Simulation summary

O vacancy with added N near the amorphous SiO2/amorphous InGaZnO4 interface (model 2) (1.3 Å deep in a-InGaZnO4, measured from interface 2) was studied in DFT-r2SCAN (remark: one site in one model; a metastable level in HSE06; the glass itself may hold the carrier; includes a wider rearrangement of the stack; an unsure charge correction; the same calculation in HSE06 missed its lab check), where its (+5/+4) charge transition level above the VBM of amorphous InGaZnO4 equals 0.87 eV. an O vacancy with added H near the interface of amorphous Al2O3 on amorphous InGaZnO4 (0.4 Å into the amorphous Al2O3 from interface 2) was studied in TASK (remark: one site in one model; one charge is only metastable; the passivant doesn't stay bonded at the defect; the defect moves or rebonds away from this site; includes a wider rearrangement of the stack; an unsure charge correction; its depth differs with its charge; the same calculation in HSE06 missed its lab check), where its (+3/+2) charge transition level above the VBM of amorphous InGaZnO4 equals 4.56 eV and its (+3/+1) charge transition level above the VBM of amorphous InGaZnO4 equals 2.69 eV.